First-principles data

According to rev-vdW-DF2//r²SCAN+rVV10, tris(dimethylamino)silane adsorbed on a-SiO2 slab with 4.1 surface OH per nm² (cell footprint 1.45 nm²) (remark: not checked against measurements; one patch of a glass that a learned potential made; the slab has a lower form) has an E_ads of the molecule (negative = bound) of -1.20 eV. At the r²SCAN+rVV10 level, H2O adsorbed on a full inhibitor layer of butanethiol (bound by BuSH → C4H9* + S* + ½ H2; 2.7 per nm²) on bare W(110) (1.48 nm² cell) (remark: this method missed its lab check on layers' densities and losses; includes a rearrangement of the surface) shows an E_ads of the molecule (negative = bound) of -0.50 eV. According to rev-vdW-DF2//r²SCAN+rVV10, tricarbonyl(2,3-dimethylbutadiene)ruthenium adsorbed on a full inhibitor layer of acetylacetone (enol) (bound by Hacac → C5H7O2* + ½ H2; 2.5 per nm²) on clean Ru(0001) (cell footprint 1.57 nm²) (remark: not checked against measurements; it binds more strongly between the inhibitors) has an E_ads of the molecule (negative = bound) of -0.66 eV. At the ωB97M-V//r²SCAN+rVV10 level, tricarbonyl(trimethylenemethane)ruthenium adsorbed on a full inhibitor layer of (dimethylamino)trimethylsilane (bound by SiMe3(NMe2) + H* → SiC3H9* + C2H7N; 2.7 per nm²) on a-Al2O3 slab with 7.2 surface OH per nm² (cell footprint 1.11 nm²) (remark: not checked against measurements; one patch of a glass that a learned potential made; the slab has a lower form) shows an E_ads of the molecule (negative = bound) of -0.71 eV. According to rev-vdW-DF2//r²SCAN+rVV10, bis(ethylcyclopentadienyl)ruthenium adsorbed on a full inhibitor layer of CF3COOH (bound by CF3COOH + NH2* → C2O2F3* + NH3; 3.4 per nm²) on non-crystalline Si3N4 with 4.3 surface NH2 and 4.3 surface NH per square nanometer (cell footprint 1.16 nm²) (remark: not checked against measurements; one patch of a glass that a learned potential made; the slab has a lower form) has an E_ads of the molecule (negative = bound) of -0.57 eV. At the r²SCAN+rVV10 level, TiCl4 adsorbed on a-HfO2 slab with 6.7 surface OH per nm² (cell footprint 1.19 nm²) (remark: not checked against measurements; includes a surface proton's move; one patch of a glass that a learned potential made; the adsorbed molecule has a nearly broken bond) shows an E_ads of the molecule (negative = bound) of -2.24 eV.